Simulation summary

When a Ga atom (neighbours O at 1.85, 1.86, 1.86 and 1.86 Å; nearest metal In at 2.97 Å; 3.5 Å from the defect) at an O vacancy holding one H (charge 0; as H on metal; the missing O was bonded to 1 In, 1 Ga and 1 Zn; nearest metals In at 2.1 Å, Zn at 2.1 Å, Ga at 3.0 Å, Ga at 3.5 Å and Zn at 3.7 Å) in a-InGaZnO4 (low density, 4.75 g/cc) is calculated with HSE06 on r2SCAN geometries (remark: a learned potential made the glass; this form is never the stable one in HSE06), the s contribution to the local spin moment in the PAW sphere is 0.002 electrons, the n_p↑ − n_p↓ within the atomic PAW sphere is -0.001 electrons and the l = 2 spin population in the atom's PAW augmentation sphere is 0.002 electrons.